Within r2SCAN meta-GGA, an extra C atom in amorphous Ta36Si14N50 (in one cell, at the most stable site, with nearby atoms Si 1.91, Ta 2.08, Ta 2.15, Ta 2.28 Å away) (remark: a most stable site has a host atom moved to another place, and a lower one may have been missed; a learned potential made the glass) is found to have a vibrational frequency of C in the fixed host (lowest of three modes) of 353 cm⁻¹, a vibrational frequency of C in the fixed host (middle of three modes) of 632 cm⁻¹ and a vibrational frequency of C in the fixed host (highest of three modes) of 712 cm⁻¹.